Computed values

| Compound | Functional | Energy relative to the starting structure [eV] |
|---|---|---|
| Si: silicon with 3 C, 1 O and 1 H added, in charge state −1, structure 7b045c | PBEsol | -0.66 |